Calculated properties

gas-phase elimination of an atomic iodine anion from SnClI$_3$⁻ to leave SnClI$_2$ by ωB97M-V//ωB97X-D3(BJ) (remark: not checked against measurements) → energy of dissociation at 0 K 2.03 eV